{"compound": "CdO6Sn2Zn", "space_group": "R3", "system": "point defect Va_{Cd}^0, cell size N_atoms = 40", "method": "DFT-PBEsol", "total spin moment ms of the cell [μB]": 2.001, "largest single-site spin moment (m_max) [μB]": 0.150}
{"compound": "t-hafnium oxide", "system": "point defect Cu_{i}^0, cell size N_atoms = 24", "method": "DFT-PBEsol", "remark": "doubtful: the moment doesn't fit the electron count, so bands are partly filled on this k-mesh", "total spin moment ms of the cell [μB]": 0.524, "largest single-site spin moment (m_max) [μB]": 0.097}
{"compound": "Al2GaInO6", "space_group": "Cm", "system": "point defect N_{O} (next to 2 Al, 1 Ga and 1 In), site fraction 1/18", "method": "DFT-PBEsol", "total spin moment ms of the cell [μB]": 1, "largest single-site spin moment (m_max) [μB]": 0.431}
{"compound": "AlOCl (aluminum oxychloride)", "space_group": "Pmmn", "system": "point defect F_{O}, site fraction 1/8", "method": "rev-vdW-DF2", "total spin moment ms of the cell [μB]": 0.999, "largest single-site spin moment (m_max) [μB]": 0.119}
{"compound": "ScAlO3 (scandium aluminate)", "space_group": "R3", "system": "point defect Mn_{Sc} (site 2 of 2), site fraction 1/8", "method": "RPBE", "total spin moment ms of the cell [μB]": 4, "largest single-site spin moment (m_max) [μB]": 3.567}
{"compound": "Ge5Si", "space_group": "P63mc", "system": "P substituting for Si, 1 in 6", "method": "DFT-PBEsol", "remark": "doubtful", "total spin moment ms of the cell [μB]": 0.001, "largest single-site spin moment (m_max) [μB]": 0.000}
{"compound": "HfSSe", "space_group": "P-3m1", "system": "point defect P_{S}, site fraction 1/8", "method": "PBE+D3(BJ)", "remark": "doubtful", "total spin moment ms of the cell [μB]": 0.165, "largest single-site spin moment (m_max) [μB]": 0.018}
{"compound": "rock-salt yttrium nitride", "space_group": "Fm-3m", "system": "point defect Li_{i}^0, cell size N_atoms = 32", "method": "DFT-PBE", "remark": "doubtful", "total spin moment ms of the cell [μB]": 0.308, "largest single-site spin moment (m_max) [μB]": 0.005}